Computed values

Q: What does HSE06 ΔSCF on r²SCAN+rVV10 geometries give for an F atom (bonded to W, and to 2 Hf of the surface; one of 2 alike) of intact adsorbed WF6 on bare m-HfO2(001) surface (adsorption density 0.95 nm⁻²) (remark: its lab check passed, but had no case like this; the surface is metastable, as it has a lower form; at best metastable, as a reacted form is lower; a bond of the surface opens)?
A: The E_B(F 1s) (adsorbate-free surface E_vac = 0, calibrated to one experimental line) is 691.97 eV.